Simulation summary

With r2SCAN, we obtain for a Zn atom (bonded to 5 O; to 4 O without the defect; 2.86 Å from the defect) at interstitial H (charge -1; as a hydroxyl; nearest metals Zn at 2.7 Å, In at 2.8 Å, In at 2.8 Å, In at 2.8 Å and Zn at 2.9 Å) in amorphous oxide with a metal composition of In:Ga:Zn = 5:1:3 (remark: not checked against measurements; a learned potential made the glass; it may ionize in a larger cell; metals trap two of the electrons, and in HSE06 such forms are almost never as stable as charge +1; includes a lasting rearrangement of the glass; without the cell's charged background, about 0.2 eV higher per unit of positive charge; with the core hole its sign may differ) a ΔEB(Zn 1s, initial state) with respect to the pristine-film Zn average of -0.51 eV and a Zn 1s binding energy shift without final-state effects, relative to the same atom in the absence of the defect of -0.13 eV.
Calculations on a Zn atom (bonded to 4 O; 3.99 Å from the defect) at interstitial H (charge +1; as a hydroxyl; nearest metals Zn at 2.4 Å, Zn at 2.4 Å, Zn at 2.4 Å, Zn at 2.5 Å and Zn at 2.5 Å) in indium zinc oxide (amorphous, 1 In per 5 Zn) with r2SCAN (remark: not checked against measurements; a learned potential made the glass; without the cell's charged background, about 0.2 eV higher per unit of positive charge; with the core hole its sign may differ) yield a ΔEB(Zn 1s, initial state) with respect to the pristine-film Zn average of -0.32 eV and a Zn 1s binding energy shift without final-state effects, relative to the same atom in the absence of the defect of -0.02 eV.
Calculations on a Zn atom (bonded to 4 O; 3.25 Å from the defect) at an O vacancy (charge 0; the missing O was bonded to 3 In and 1 Zn; nearest metals In at 1.9 Å, In at 2.2 Å, Zn at 2.3 Å, In at 2.3 Å and Zn at 3.2 Å) in amorphous oxide with a metal composition of In:Ga:Zn = 4:2:3 with r2SCAN (remark: not checked against measurements; a learned potential made the glass; it may ionize in a larger cell; with the core hole its sign may differ) yield a ΔEB(Zn 1s, initial state) with respect to the pristine-film Zn average of 0.24 eV and a Zn 1s binding energy shift without final-state effects, relative to the same atom in the absence of the defect of -0.04 eV.
With r2SCAN, we obtain for a Zn atom (bonded to 4 O; 3.35 Å from the defect) at an O vacancy holding one H (charge +1; as H on metal; the missing O was bonded to 1 In and 2 Ga; nearest metals Ga at 2.0 Å, In at 2.0 Å, Ga at 2.4 Å, Ga at 3.5 Å and Zn at 3.5 Å) in amorphous In-Ga-Zn oxide (In:Ga:Zn = 2:3:1) (remark: not checked against measurements; a learned potential made the glass; without the cell's charged background, about 0.2 eV higher per unit of positive charge; with the core hole its sign may differ) a ΔEB(Zn 1s, initial state) with respect to the pristine-film Zn average of -0.09 eV and a Zn 1s binding energy shift without final-state effects, relative to the same atom in the absence of the defect of -0.01 eV.
With r2SCAN, we obtain for a Zn atom (bonded to 4 O; to 3 O without the defect; 3.98 Å from the defect) at interstitial H (charge -1; as a hydroxyl; nearest metals Zn at 2.4 Å, Zn at 2.5 Å, Zn at 2.6 Å, In at 3.1 Å and Ga at 3.3 Å) in low-density amorphous InGaZnO4 (5.24 g/cm³) (remark: not checked against measurements; a learned potential made the glass; metals trap two of the electrons, and in HSE06 such forms are almost never as stable as charge +1; includes a lasting rearrangement of the glass; without the cell's charged background, about 0.2 eV higher per unit of positive charge; with the core hole its sign may differ) a ΔEB(Zn 1s, initial state) with respect to the pristine-film Zn average of -0.30 eV and a Zn 1s binding energy shift without final-state effects, relative to the same atom in the absence of the defect of -0.10 eV.
Calculations on a Zn atom (bonded to 4 O; 3.69 Å from the defect) at an O vacancy holding one H (charge +1; as H on metal; the missing O was bonded to 1 In, 1 Ga and 2 Zn; nearest metals Ga at 1.8 Å, Zn at 1.9 Å, In at 2.4 Å, Zn at 2.6 Å and Ga at 3.6 Å) in amorphous oxide with a metal composition of In:Ga:Zn = 1:3:2 with r2SCAN (remark: not checked against measurements; a learned potential made the glass; without the cell's charged background, about 0.2 eV higher per unit of positive charge; with the core hole its sign may differ) yield a ΔEB(Zn 1s, initial state) with respect to the pristine-film Zn average of 0.20 eV and a Zn 1s binding energy shift without final-state effects, relative to the same atom in the absence of the defect of 0.06 eV.
Calculations on a Zn atom (bonded to 4 O; 3.95 Å from the defect) at an O vacancy (charge 0; the missing O was bonded to 2 Ga and 1 Zn; nearest metals Ga at 1.3 Å, Ga at 1.7 Å, Zn at 2.3 Å, Ga at 3.1 Å and Zn at 3.1 Å) in amorphous oxide with a metal composition of In:Ga:Zn = 1:3:6 with r2SCAN (remark: not checked against measurements; a learned potential made the glass; with the core hole its sign may differ) yield a ΔEB(Zn 1s, initial state) with respect to the pristine-film Zn average of -0.17 eV and a Zn 1s binding energy shift without final-state effects, relative to the same atom in the absence of the defect of -0.07 eV.
Calculations on a Zn atom (neighbours O at 1.93, 1.97 and 2.20 Å; H at 1.59 Å; nearest metal Zn at 2.78 Å; 1.59 Å from the defect) at an O vacancy holding one H (charge -1; as H on metal; the missing O was bonded to 2 In and 1 Zn; nearest metals In at 1.6 Å, In at 1.8 Å, Zn at 2.3 Å, In at 3.2 Å and In at 3.3 Å) in indium zinc oxide (amorphous, 1 In per 1 Zn) with r2SCAN (remark: not checked against measurements; a learned potential made the glass; the structure isn't a minimum in HSE06; it may ionize in a larger cell; metals trap two of the electrons, and in HSE06 such forms are almost never as stable as charge +1; without the cell's charged background, about 0.2 eV higher per unit of positive charge; with the core hole its sign may differ) yield a ΔEB(Zn 1s, initial state) with respect to the pristine-film Zn average of 0.86 eV and a Zn 1s binding energy shift without final-state effects, relative to the same atom in the absence of the defect of 0.76 eV.
With r2SCAN, we obtain for a Zn atom (bonded to 3 O; 3.09 Å from the defect) at an O vacancy holding one H (charge -1; as H on metal; the missing O was bonded to 1 In, 1 Ga and 2 Zn; nearest metals Zn at 2.1 Å, In at 2.3 Å, Zn at 2.3 Å, Ga at 2.5 Å and Ga at 3.4 Å) in amorphous oxide with a metal composition of In:Ga:Zn = 1:1:2 (remark: not checked against measurements; a learned potential made the glass; metals trap two of the electrons, and in HSE06 such forms are almost never as stable as charge +1; includes a lasting rearrangement of the glass; without the cell's charged background, about 0.2 eV higher per unit of positive charge; with the core hole its sign may differ) a ΔEB(Zn 1s, initial state) with respect to the pristine-film Zn average of 0.57 eV and a Zn 1s binding energy shift without final-state effects, relative to the same atom in the absence of the defect of -0.29 eV.
With r2SCAN, we obtain for a Zn atom (bonded to 4 O; 3.91 Å from the defect) at an O vacancy holding one H (charge -1; as H on metal; the missing O was bonded to 1 In, 2 Ga and 1 Zn; nearest metals Ga at 1.3 Å, In at 1.7 Å, Zn at 2.7 Å, Ga at 3.1 Å and Zn at 3.3 Å) in amorphous oxide with a metal composition of In:Ga:Zn = 2:1:3 (remark: not checked against measurements; a learned potential made the glass; metals trap two of the electrons, and in HSE06 such forms are almost never as stable as charge +1; without the cell's charged background, about 0.2 eV higher per unit of positive charge; with the core hole its sign may differ) a ΔEB(Zn 1s, initial state) with respect to the pristine-film Zn average of 0.03 eV and a Zn 1s binding energy shift without final-state effects, relative to the same atom in the absence of the defect of 0.12 eV.
Calculations on a Zn atom (with a share of the trapped electrons; neighbours O at 1.96, 1.99 and 2.08 Å; nearest metal Zn at 2.46 Å; 2.44 Å from the defect) at interstitial H (charge -1; as a hydroxyl; nearest metals Ga at 2.4 Å, Zn at 2.4 Å, Zn at 2.6 Å, Zn at 2.7 Å and Zn at 2.9 Å) in amorphous oxide with a metal composition of In:Ga:Zn = 2:1:2 with r2SCAN (remark: not checked against measurements; a learned potential made the glass; metals trap two of the electrons, and in HSE06 such forms are almost never as stable as charge +1; includes a lasting rearrangement of the glass; without the cell's charged background, about 0.2 eV higher per unit of positive charge; with the core hole its sign may differ) yield a ΔEB(Zn 1s, initial state) with respect to the pristine-film Zn average of 0.90 eV and a Zn 1s binding energy shift without final-state effects, relative to the same atom in the absence of the defect of 0.39 eV.
Calculations on a Zn atom (neighbours O at 1.92, 1.99, 2.06 and 2.16 Å; nearest metal Ga at 2.88 Å; 2.24 Å from the defect) at an O vacancy (charge +2; the missing O was bonded to 1 Ga and 3 Zn; nearest metals Zn at 2.2 Å, Zn at 2.4 Å, Ga at 2.4 Å, Zn at 2.6 Å and Ga at 3.1 Å) in amorphous oxide with a metal composition of In:Ga:Zn = 1:1:4 with r2SCAN (remark: not checked against measurements; a learned potential made the glass; without the cell's charged background, about 0.2 eV higher per unit of positive charge; with the core hole its sign may differ) yield a ΔEB(Zn 1s, initial state) with respect to the pristine-film Zn average of 0.74 eV and a Zn 1s binding energy shift without final-state effects, relative to the same atom in the absence of the defect of 0.46 eV.
Calculations on a Zn atom (neighbours O at 1.89, 1.95, 1.95 and 2.11 Å; nearest metal Zn at 2.81 Å; 2.24 Å from the defect) at an O vacancy (charge +2; the missing O was bonded to 1 Ga and 3 Zn; nearest metals Ga at 2.1 Å, Zn at 2.2 Å, Zn at 2.2 Å, Zn at 2.2 Å and Ga at 3.0 Å) in gallium zinc oxide (amorphous, 1 Ga per 1 Zn) with r2SCAN (remark: not checked against measurements; a learned potential made the glass; includes a lasting rearrangement of the glass; without the cell's charged background, about 0.2 eV higher per unit of positive charge; with the core hole its sign may differ) yield a ΔEB(Zn 1s, initial state) with respect to the pristine-film Zn average of 0.16 eV and a Zn 1s binding energy shift without final-state effects, relative to the same atom in the absence of the defect of 0.42 eV.
Calculations on a Zn atom (bonded to 4 O; 3.54 Å from the defect) at interstitial H (charge -1; as H on metal; nearest metals Zn at 1.7 Å, Zn at 1.7 Å, Zn at 2.8 Å, Ga at 2.8 Å and Zn at 3.1 Å) in gallium zinc oxide (amorphous, 1 Ga per 2 Zn) with r2SCAN (remark: not checked against measurements; a learned potential made the glass; usually not the lowest form at this charge; without the cell's charged background, about 0.2 eV higher per unit of positive charge; with the core hole its sign may differ) yield a ΔEB(Zn 1s, initial state) with respect to the pristine-film Zn average of 0.06 eV and a Zn 1s binding energy shift without final-state effects, relative to the same atom in the absence of the defect of 0.05 eV.
Calculations on a Zn atom (bonded to 4 O; 2.57 Å from the defect) at an O vacancy holding two H (charge +2; as one H on metal and a hydroxyl; the missing O was bonded to 3 In; nearest metals In at 1.8 Å, In at 2.5 Å, In at 2.7 Å, Zn at 3.3 Å and In at 3.5 Å) in amorphous oxide with a metal composition of In:Ga:Zn = 3:1:1 with r2SCAN (remark: not checked against measurements; a learned potential made the glass; without the cell's charged background, about 0.2 eV higher per unit of positive charge; with the core hole its sign may differ) yield a ΔEB(Zn 1s, initial state) with respect to the pristine-film Zn average of -0.47 eV and a Zn 1s binding energy shift without final-state effects, relative to the same atom in the absence of the defect of -0.29 eV.
Calculations on a Zn atom (bonded to 4 O; 3.43 Å from the defect) at interstitial H (charge +1; as a hydroxyl; nearest metals Ga at 2.5 Å, Ga at 2.5 Å, In at 2.6 Å, Ga at 2.9 Å and Ga at 3.3 Å) in amorphous In-Ga-Zn oxide (In:Ga:Zn = 1:2:1) with r2SCAN (remark: not checked against measurements; a learned potential made the glass; without the cell's charged background, about 0.2 eV higher per unit of positive charge; with the core hole its sign may differ) yield a ΔEB(Zn 1s, initial state) with respect to the pristine-film Zn average of -0.16 eV and a Zn 1s binding energy shift without final-state effects, relative to the same atom in the absence of the defect of 0.13 eV.
Calculations on a Zn atom (bonded to 4 O; 3.80 Å from the defect) at interstitial H (charge +1; as a hydroxyl; nearest metals In at 2.4 Å, Zn at 2.5 Å, In at 2.6 Å, Zn at 2.9 Å and In at 3.2 Å) in indium zinc oxide (amorphous, 5 In per 1 Zn) with r2SCAN (remark: not checked against measurements; a learned potential made the glass; without the cell's charged background, about 0.2 eV higher per unit of positive charge; with the core hole its sign may differ) yield a ΔEB(Zn 1s, initial state) with respect to the pristine-film Zn average of 0.20 eV and a Zn 1s binding energy shift without final-state effects, relative to the same atom in the absence of the defect of 0.02 eV.
With r2SCAN, we obtain for a Zn atom (bonded to 4 O; 4.00 Å from the defect) at interstitial H (charge -1; as a hydroxyl; nearest metals Ga at 2.3 Å, In at 2.4 Å, In at 2.4 Å, Zn at 2.5 Å and Ga at 2.5 Å) in amorphous oxide with a metal composition of In:Ga:Zn = 2:2:1 (remark: not checked against measurements; a learned potential made the glass; it may ionize in a larger cell; metals trap two of the electrons, and in HSE06 such forms are almost never as stable as charge +1; without the cell's charged background, about 0.2 eV higher per unit of positive charge; with the core hole its sign may differ) a ΔEB(Zn 1s, initial state) with respect to the pristine-film Zn average of -0.43 eV and a Zn 1s binding energy shift without final-state effects, relative to the same atom in the absence of the defect of -0.35 eV.
With r2SCAN, we obtain for a Zn atom (bonded to 4 O; 3.09 Å from the defect) at an O vacancy holding one H (charge +1; as H on metal; the missing O was bonded to 3 In; nearest metals In at 2.0 Å, In at 2.3 Å, In at 2.5 Å, Zn at 3.6 Å and In at 3.7 Å) in amorphous In-Ga-Zn oxide (In:Ga:Zn = 3:1:2) (remark: not checked against measurements; a learned potential made the glass; without the cell's charged background, about 0.2 eV higher per unit of positive charge; with the core hole its sign may differ) a ΔEB(Zn 1s, initial state) with respect to the pristine-film Zn average of 0.19 eV and a Zn 1s binding energy shift without final-state effects, relative to the same atom in the absence of the defect of -0.03 eV.
With r2SCAN, we obtain for a Zn atom (bonded to 5 O; to 4 O without the defect; 2.72 Å from the defect) at interstitial H (charge -1; as a hydroxyl; nearest metals Zn at 2.3 Å, Zn at 2.4 Å, Zn at 2.5 Å, Zn at 2.7 Å and Zn at 2.9 Å) in amorphous In-Zn oxide (In:Zn = 1:3) (remark: not checked against measurements; a learned potential made the glass; it may ionize in a larger cell; metals trap two of the electrons, and in HSE06 such forms are almost never as stable as charge +1; includes a lasting rearrangement of the glass; without the cell's charged background, about 0.2 eV higher per unit of positive charge; with the core hole its sign may differ) a ΔEB(Zn 1s, initial state) with respect to the pristine-film Zn average of -0.42 eV and a Zn 1s binding energy shift without final-state effects, relative to the same atom in the absence of the defect of -0.16 eV.
With r2SCAN, we obtain for a Zn atom (bonded to 4 O; 3.09 Å from the defect) at interstitial H (charge -1; as a hydroxyl; nearest metals Zn at 2.2 Å, Ga at 2.3 Å, Zn at 2.5 Å, Zn at 2.6 Å and Zn at 2.7 Å) in amorphous Ga-Zn oxide (Ga:Zn = 1:5) (remark: not checked against measurements; a learned potential made the glass; metals trap two of the electrons, and in HSE06 such forms are almost never as stable as charge +1; includes a lasting rearrangement of the glass; without the cell's charged background, about 0.2 eV higher per unit of positive charge; with the core hole its sign may differ) a ΔEB(Zn 1s, initial state) with respect to the pristine-film Zn average of -0.27 eV and a Zn 1s binding energy shift without final-state effects, relative to the same atom in the absence of the defect of 0.11 eV.
Calculations on a Zn atom (with a share of the trapped electrons; neighbours O at 1.93, 1.94 and 2.15 Å; nearest metal In at 2.64 Å; 1.76 Å from the defect) at an O vacancy holding one H (charge -1; as H on metal; the missing O was bonded to 2 In, 1 Ga and 1 Zn; nearest metals Zn at 1.8 Å, In at 1.8 Å, Zn at 2.5 Å, In at 2.7 Å and In at 3.5 Å) in amorphous oxide with a metal composition of In:Ga:Zn = 4:1:1 with r2SCAN (remark: not checked against measurements; a learned potential made the glass; it may ionize in a larger cell; metals trap two of the electrons, and in HSE06 such forms are almost never as stable as charge +1; without the cell's charged background, about 0.2 eV higher per unit of positive charge; with the core hole its sign may differ) yield a ΔEB(Zn 1s, initial state) with respect to the pristine-film Zn average of 0.55 eV and a Zn 1s binding energy shift without final-state effects, relative to the same atom in the absence of the defect of 0.20 eV.
Calculations on a Zn atom (bonded to 4 O; 3.19 Å from the defect) at an O vacancy (charge +2; the missing O was bonded to 1 In and 2 Ga; nearest metals In at 2.1 Å, Ga at 2.6 Å, Ga at 2.7 Å, Zn at 3.2 Å and In at 3.3 Å) in amorphous oxide with a metal composition of In:Ga:Zn = 2:1:1 with r2SCAN (remark: not checked against measurements; a learned potential made the glass; without the cell's charged background, about 0.2 eV higher per unit of positive charge; with the core hole its sign may differ) yield a ΔEB(Zn 1s, initial state) with respect to the pristine-film Zn average of 0.23 eV and a Zn 1s binding energy shift without final-state effects, relative to the same atom in the absence of the defect of 0.04 eV.
Calculations on a Zn atom (bonded to 4 O; to 5 O without the defect; 2.53 Å from the defect) at an O vacancy (charge 0; the missing O was bonded to 2 Ga and 2 Zn; nearest metals Ga at 1.5 Å, Ga at 1.7 Å, Zn at 2.5 Å, Zn at 2.6 Å and Ga at 3.3 Å) in gallium zinc oxide (amorphous, 5 Ga per 1 Zn) with r2SCAN (remark: not checked against measurements; a learned potential made the glass; with the core hole its sign may differ) yield a ΔEB(Zn 1s, initial state) with respect to the pristine-film Zn average of 0.39 eV and a Zn 1s binding energy shift without final-state effects, relative to the same atom in the absence of the defect of 0.36 eV.